First-principles data

crystal & symmetry & case & functional & calculated Eg [eV] \\
\hline
orthorhombic Pd₃Ag & Cmmm, no. 65 & - & HISS & 0.00 \\
trigonal ScInGaN₃ & P3m1, no. 156 & at 3 gigapascals & HSE06 & 2.84 \\
monoclinic VBiO₅ & C2/c, no. 15 & - & rSCAN & 1.35 \\
orthorhombic ordered AlP₀.₅As₀.₂₅Sb₀.₂₅ & Pmm2, no. 25 & - & HSE06@PBE & 1.17 \\